Calculated properties

| Formula | Space group | Case | Functional | Remark | E_f [eV] |
|---|---|---|---|---|---|
| Sc2PbZrO6 | R3, no. 146 | neutral O vacancy (site 2 of 2), pure-element reservoirs, 30-atom supercell | vdW-DF | doubtful: it includes the strain energy of another functional's geometry | 5.9 |
| HfZrCGe | P-6m2 | neutral Zr-on-Hf antisite, 32-atom cell, from the pure elements | HSE06 | doubtful: it includes the strain energy of another functional's geometry | -0.1 |
| Au2Ag3 | C2/m, no. 12 | neutral Ag vacancy (site 2 of 2), silver-rich, 30 atoms/cell | HSE06 | doubtful: it includes the strain energy of another functional's geometry | 0.8 |
| CdSn3Se4 | R-3m | neutral Cu interstitial, 32-atom cell, from the pure elements | r²SCAN | - | 1.2 |
| Al3N2P | Cm, no. 8 | neutral P-on-Al antisite (site 5 of 6), pure-element reservoirs, 36-atom supercell | r²SCAN+D4 | - | 4.1 |
| W2TiMoTe8 | P-6m2, no. 187 | neutral Ti-on-W antisite, pure-element reservoirs, 36-atom supercell | HSE06 | doubtful: it includes the strain energy of another functional's geometry | -1.2 |
| La2Rh4AuAs3 | P-4m2, no. 115 | neutral Rh vacancy (site 3 of 3), pure-element reservoirs, 30-atom supercell | MS0 | doubtful: it includes the strain energy of another functional's geometry | -0.3 |
| Pt3TeS4Se | - | neutral Se-on-S antisite (site 2 of 2) in a sheet, pure-element reservoirs, 36-atom supercell | r²SCAN | - | 0.1 |
| GdAuCu4 | F-43m, no. 216 | neutral C in an interstitial position, pure-element reservoirs, 24-atom supercell | PET-OMat-S (machine-learned potential) | - | 2.4 |
| AuGa2Se4 | P-42m, no. 111 | neutral Ga self-interstitial, pure-element reservoirs, 28-atom supercell | r²SCAN+rVV10 | - | -1.9 |
| In5GaP2As4 | P3m1, no. 156 | neutral As-on-P antisite (next to 4 In), pure-element reservoirs, 36-atom supercell | HSE06 | doubtful: it includes the strain energy of another functional's geometry | 0.0 |
| Sr2OPo | P4/nmm, no. 129 | neutral Sr vacancy (10-fold site), pure-element reservoirs, 32-atom supercell | optB88-vdW | doubtful: it includes the strain energy of another functional's geometry | 6.1 |
| TiNb3C3 | R3m, no. 160 | neutral N in an interstitial position, pure-element reservoirs, 28-atom supercell | LDA | doubtful: it includes the strain energy of another functional's geometry | -3.6 |
| CrPd2O6 | - | neutral Cr-on-Pd antisite in a sheet, 27-atom cell, from the pure elements | TPSS | doubtful: it includes the strain energy of another functional's geometry | -4.0 |
| MgV4O10 | P-1, no. 2 | neutral vanadium vacancy (4-fold site), pure-element reservoirs, 30-atom supercell | r²SCAN | - | 9.7 |
| Ba7Sb4O | C2/m, no. 12 | neutral Sb vacancy (7-fold site), pure-element reservoirs, 36-atom supercell | r²SCAN | - | 3.6 |
| MgTe | R-3m | neutral He interstitial, 28-atom cell, Mg-rich | r²SCAN+rVV10 | doubtful: it includes the strain energy of another functional's geometry | 0.3 |
| ordered ZnS0.625Te0.375 | Cm, no. 8 | neutral S vacancy (site 4 of 5), pure-element reservoirs, 32-atom supercell | r²SCAN+D4+SOC | doubtful: it includes the strain energy of another functional's geometry | 4.1 |
| Y3IrAl3SnGe | P3, no. 143 | neutral Al vacancy, pure-element reservoirs, 27-atom supercell | PBEsol | - | 2.1 |
| Ge3Sn2SiN8 | Pm | neutral Si-on-Ge antisite (site 1 of 3), 28-atom cell, from the pure elements | PBEsol | - | -2.5 |
| MgVPd14 | P4/mmm, no. 123 | neutral Mg-on-Pd antisite (site 1 of 5), pure-element reservoirs, 32-atom supercell | PBEsol | - | -1.5 |
| Mg5Y6Bi | Immm, no. 71 | neutral Mg vacancy (site 2 of 3), pure-element reservoirs, 24-atom supercell | HSE06 | doubtful: it includes the strain energy of another functional's geometry | 2.0 |
| BaCdP2O7 | P-1, no. 2 | neutral P-on-Cd antisite, pure-element reservoirs, 44-atom supercell | r²SCAN | - | 3.4 |
| In2AlPAs2 | P3m1 | neutral In vacancy (site 3 of 4), 48-atom cell, from the pure elements | r²SCAN+D3(BJ)-ATM | doubtful | 3.5 |